DFT results

| Formula | Symmetry | Theory | Remark | E_f [eV per atom] | measured |
|---|---|---|---|---|---|
| BaRh2Zn | #166 | rev-vdW-DF2 | - | -0.28 | - |
| Ge3S2Se | #15 | DFT (r2SCAN) | - | -0.14 | - |
| Ca2In2S5 | P-3m1 | PET-MAD-S 1.6+D3(BJ) (machine-learned potential) | - | -1.59 | - |
| AuGaTiZn | #47 | optB86b-vdW | - | -0.37 | - |
| AgLiS | #216 | DFT (PBEsol) | - | -0.54 | - |
| Ge2NbTi3 | #107 | PET-OMAD-S (machine-learned potential) | - | -0.63 | - |
| Pb2S5SeZn4 | #160 | vdW-DF-cx | - | -0.64 | - |
| ordered Sr0.75Ca0.25Se2 | #3 | DFT (r2SCAN) | - | -1.52 | - |
| ErGeS | P4/nmm | MACE-MPA-0 (machine-learned potential) | - | -1.32 | - |
| Cu5Ru | #155 | TM | doubtful: it includes the strain energy of another functional's geometry | 0.21 | - |
| InScB2N4 | I-42m | PET-OMAD-S (machine-learned potential) | - | -0.53 | - |
| ZnSb | P-1 | hybrid DFT (HSE06) | doubtful: it includes the strain energy of another functional's geometry | -0.08 | ZnSb (Pbca): formation enthalpy -4.552 kcal/mol, or -0.0987 eV/atom (298 K) |
| Ag2BaGeS2Te2 | #5 | DFT (r2SCAN) | - | -0.76 | - |
| InSb2ScTe6 | #160 | optB86b-vdW | doubtful: it includes the strain energy of another functional's geometry | -0.41 | - |
| Al4LuTi2 | #139 | r²SCAN+SOC | - | -0.46 | - |
| RbTlO | R3m | RPA@r²SCAN | - | -1.02 | - |